Simulation summary

Q: What does PET-MAD (a learned potential) give for oxygen on a monolayer of Ag on Al(111)?
A: The energy of adsorption of oxygen at 1/4 ML surface coverage is -1.30 eV, the E$_{ads}$(O) from 1/4 to 1/2 ML is -0.0514 eV, the E$_{ads}$(O) from 1/2 to 1 ML is 1.34 eV and the perpendicular O vibrational frequency at 1/4 ML is 418 cm-1.

Task: estimate the PET-MAD (a learned potential) result for O adsorbed on monolayer Pd on Ag(111) under +2% strain.
Answer: energy of adsorption of oxygen at 1/4 ML surface coverage -2.57 eV, E$_{ads}$(O) from 1/4 to 1/2 ML -1.86 eV, E$_{ads}$(O) from 1/2 to 1 ML -0.565 eV and perpendicular O vibrational frequency at 1/4 ML 344 cm-1

Q: What does r2SCAN (VASP, four layers) give for oxygen adsorbed on a Pt bilayer on Ir(111)?
A: The energy of adsorption of oxygen at 1/4 ML surface coverage is -0.853 eV, the E$_{ads}$(O) from 1/4 to 1/2 ML is -0.355 eV, the work function shift at 1/4 ML coverage is 0.06 eV and the perpendicular O vibrational frequency at 1/4 ML is 500 cm-1.

Q: What does BEEF-vdW (VASP, free layers: 2, k points: 12, layers: 4) give for an O adlayer on a monolayer Ni film atop Zn on Cu(111) under an imposed strain of -2%?
A: The energy of adsorption of oxygen at 1/4 ML surface coverage is -2.07 eV, the E$_{ads}$(O) from 1/4 to 1/2 ML is -1.27 eV, the E$_{ads}$(O) from 1/2 to 1 ML is 0.307 eV, the work function shift at 1/4 ML coverage is 0.55 eV and the perpendicular O vibrational frequency at 1/4 ML is 473 cm-1.

Task: estimate the r2SCAN (our DFT code, on VASP's structure) result for B_Si at the a-Ti$_{0.50}$Si$_{0.50}$/Si contact (plane 4, site 4, 4 Si neighbours, sample 1).
Answer: segregation energy ΔE$_{seg}$ vs. bulk -0.585 eV and electron SBH shift 0.520 eV

Q: What does PET-MAD (a learned potential) give for oxygen on a monolayer of Re on Pt on Pd(111) at -2% strain?
A: The energy of adsorption of oxygen at 1/4 ML surface coverage is -4.23 eV, the E$_{ads}$(O) from 1/4 to 1/2 ML is -4.06 eV, the E$_{ads}$(O) from 1/2 to 1 ML is -3.75 eV and the perpendicular O vibrational frequency at 1/4 ML is 499 cm-1.

Q: What does the mean of r2SCAN and BEEF-vdW give for O$_{2}$ on a Re monolayer on Ir(111) under -3.5% strain with 1/2 ML of preadsorbed O?
A: The O$_{2}$ dissociation barrier is 0.20 eV, the dissociative adsorption energy of O$_{2}$ is -5.55 eV and the work function prior to adsorption of O$_{2}$ is 6.00 eV.

Task: estimate the r2SCAN (VASP, relaxed, k points: 3, spin orbit: False) result for substitutional Sb on Si site 1 (3 Ge and 1 Si neighbours) in plane 5 of the a-Ti$_{0.50}$(Si,Ge)0.50/Si$_{0.5}$Ge$_{0.5}$ contact (wide sample 3).
Answer: segregation energy ΔE$_{seg}$ vs. bulk -0.697 eV, electron SBH shift -0.389 eV and volume change on adding the dopant 8.32 Å³

Task: estimate the the mean of r2SCAN and BEEF-vdW result for O adsorbed on monolayer Rh on Ir(111) under +2% strain.
Answer: energy of adsorption of oxygen at 1/4 ML surface coverage -2.05 eV, work function shift at 1/4 ML coverage 0.41 eV and energy change ΔE for reversing the order of the top two layers beneath an oxygen adlayer 0.18 eV/atom

Task: estimate the a tunnelling model on r2SCAN (VASP, relaxed) result for the Sn impurity occupying Si site 1 in atomic plane 1 of an amorphous Ti$_{0.62}$(Si,Ge)0.38 contact to Si$_{0.5}$Ge$_{0.5}$ (sample 3, neighbouring atoms: 3 Ti, 2 Ge and 1 Si).
Answer: log₁₀[ρ$_{c}$/(Ω cm²)] -9.02

Task: estimate the the mean of r2SCAN and BEEF-vdW result for O$_{2}$ on O/Al(111) (3/8 ML O*, remote from the pair).
Answer: O$_{2}$ dissociation barrier 0.00 eV, dissociative adsorption energy of O$_{2}$ -9.72 eV and work function prior to adsorption of O$_{2}$ 4.12 eV

Q: What does PET-MAD (a learned potential) give for O hopping along O-Sn(for Si⁴⁺)-O at a Si(110)/SiO2 interface, model B (around 23: Si-O-Si 139° and 128°)?
A: The ΔE of the hop is 0.0947 eV and the migration barrier height ΔE$_{m}$ is 0.381 eV.

Task: estimate the r2SCAN (our DFT code, on a learned potential's structure, coarse mesh) result for a (20$\bar{2}$1) grain boundary in Ru with O at interstitial sites 1 and 3.
Answer: mean segregation energy ΔE$_{seg}$ per point defect -1.29 eV and γ$_{GB}$ -0.717 J m-2

Q: What does PET-MAD (a learned potential) give for surface oxygen on a monolayer Ru film on Pt(111) after 10 × 10⁻⁶ Torr·s of O$_{2}$ at 450 K?
A: The incremental adsorption energy per atom for the last O atoms is -2.65 eV and the ⟨E$_{ads}$(O)⟩ is -3.59 eV.

Task: estimate the HSE06 result for As hop at Si(110)/SiO$_{2}$ (interface model A, path Se→O→Si⁴⁺, Se in place of Si³⁺, across site 6, θ(Si-O-Si) = 131°).
Answer: ΔE$_{f}$ referenced to the same atom in the Si crystal 0.852 eV, ΔE of the hop -1.22 eV and migration barrier height ΔE$_{m}$ 0 eV

Task: estimate the r2SCAN (VASP, relaxed) result for Ga_Ge at the a-Ti$_{0.50}$Ge$_{0.50}$/Ge contact (plane 3, site 1, 4 Ge neighbours, sample 2).
Answer: segregation energy ΔE$_{seg}$ vs. bulk 0.00790 eV, electron SBH shift 0.298 eV and volume change on adding the dopant -3.66 Å³

Task: estimate the HSE06 (CP2K, on relaxed structures) result for the boron atom migrating along Si(III)-Si(III)-O at the interface of (001)-oriented silicon with SiO$_{2}$ (model B, entry no. 2, Si-Si distance of 2.26 Å and Si-O-Si angle of 125 degrees).
Answer: ΔE$_{f}$ referenced to the same atom in the Si crystal 4.09 eV and ΔE of the hop -2.23 eV

Task: estimate the PET-MAD (a learned potential) result for O adsorbed on monolayer Al on Ru(0001) under -0.5% strain.
Answer: energy of adsorption of oxygen at 1/4 ML surface coverage -5.13 eV, E$_{ads}$(O) from 1/4 to 1/2 ML -5.14 eV, E$_{ads}$(O) from 1/2 to 1 ML -5.77 eV and perpendicular O vibrational frequency at 1/4 ML 437 cm-1

Task: estimate the HSE06 + spin-orbit coupling result for phosphorus replacing silicon at site 2 (surrounded by 1 Ti and 4 Si) in atomic plane 2 of sample 7 of an amorphous Ti$_{0.50}$Si$_{0.50}$ contact on silicon.
Answer: segregation energy ΔE$_{seg}$ vs. bulk -0.814 eV and electron SBH shift -0.160 eV

Q: What does r2SCAN (VASP) give for oxygen on a monolayer of Cu on Zn on Cu(111)?
A: The energy of adsorption of oxygen at 1/4 ML surface coverage is -2.05 eV, the E$_{ads}$(O) from 1/4 to 1/2 ML is -0.476 eV, the E$_{ads}$(O) from 1/2 to 1 ML is 1.22 eV, the work function shift at 1/4 ML coverage is 0.91 eV and the perpendicular O vibrational frequency at 1/4 ML is 470 cm-1.

Q: What does HSE06 give for the O jump along Si(0)-Si(2+)-O in model B of the SiO$_{2}$/Si(001) interface (entry 35, Si-Si bond length 2.42 Å, Si-O-Si bond angle 145°) with a net charge of +1?
A: The formation energy referenced to the atom in crystalline Si and the host in the same charge state is -1.59 eV, the ΔE of the hop is 5.98 eV and the migration barrier height ΔE$_{m}$ is 6.69 eV.

Q: What does PET-MAD (a learned potential) give for Tl migration along O-Al-O (Al substituting for Si⁴⁺) at a thick Si(001)/SiO$_{2}$ interface (model C, around site 30, Si-O-Si angles 162° and 138°)?
A: The ΔE of the hop is 2.45 eV and the migration barrier height ΔE$_{m}$ is 4.55 eV.

Q: What does r2SCAN (CP2K, relaxed) give for Pt migration along the O-Si⁴⁺-O pathway at the Si(110)/SiO$_{2}$ interface under -0.1% strain (model G, around site 18, Si-O-Si angles 137° and 153°)?
A: The ΔE of the hop is 1.45 eV and the migration barrier height ΔE$_{m}$ is 2.76 eV.

Q: What does the mean of r2SCAN and BEEF-vdW give for the O$_{2}$/Sc(0001) system at 1/2 ML O precoverage?
A: The O$_{2}$ dissociation barrier is 0.00 eV, the dissociative adsorption energy of O$_{2}$ is -13.0 eV and the work function prior to adsorption of O$_{2}$ is 3.38 eV.

Q: What does r²SCAN give for a Σ17(530) grain boundary in Cu with substitutional S at the loose site?
A: The mean segregation energy ΔE$_{seg}$ per point defect is -0.649 eV, the γ$_{GB}$ is 0.662 J m-2 and the excess free volume is 0.787 angstrom.

Q: What does the mean of r2SCAN and BEEF-vdW give for O$_{2}$ on an initially clean silver (111) face?
A: The O$_{2}$ dissociation barrier is 0.90 eV, the dissociative adsorption energy of O$_{2}$ is -0.474 eV and the work function prior to adsorption of O$_{2}$ is 4.55 eV.

Q: What does r²SCAN give for the B_Si defect coordinated to 2 Ge and 2 Si at site 1 in plane 2 of Si$_{0.5}$Ge$_{0.5}$/a-Ti$_{0.50}$(Si,Ge)0.50 junction sample 18?
A: The volume change on adding the dopant is -9.89 Å³, the residual energy (dopant removed) is 0.00027 eV and the abs(ΔV) remaining after removal of the dopant is 0.17 Å³.

Task: estimate the r2SCAN (VASP, relaxed) result for Ga for Si in the film (site 9, with 3 Ti, 3 Ge and 1 Si as neighbours) at a contact of amorphous Ti0.50(Si,Ge)0.50 on Si0.5Ge0.5, sample 7.
Answer: segregation energy ΔE$_{seg}$ vs. bulk -0.623 eV, electron SBH shift -0.0421 eV and volume change on adding the dopant -0.122 Å³

Q: What does a tunnelling model on HSE06 + spin-orbit coupling give for substitutional S on Si site 3 (2 Ge and 2 Si neighbours) in plane 4 of the a-Ti$_{0.50}$(Si,Ge)0.50/Si$_{0.5}$Ge$_{0.5}$ contact (wide sample 3)?
A: The log₁₀[ρ$_{c}$/(Ω cm²)] is -9.21.

Q: What does OrbMol (a learned potential, on PBE0 structures) give for the insertion of BCl into H3Si-NH2?
A: The ΔE$_{rxn}$ is -324.12 kJ/mol.

Q: What does PET-MAD (a learned potential) give for a Σ27(552) grain boundary in Mo with O in hole 3 and its roomy atom taken out and S for its tight atom?
A: The mean segregation energy ΔE$_{seg}$ per point defect is -1.92 eV and the excess free volume is 0.904 angstrom.

Task: estimate the PET-MAD (a learned potential) result for S migrating at the Si(001)–SiO$_{2}$ boundary (model A, entry #10, path Si⁰→Si²⁺→CH$_{2}$, CH$_{2}$ on the O site, r(Si–Si) = 2.37 Å, θ(Si–O–Si) = 138°).
Answer: ΔE of the hop -0.0974 eV and migration barrier height ΔE$_{m}$ 2.45 eV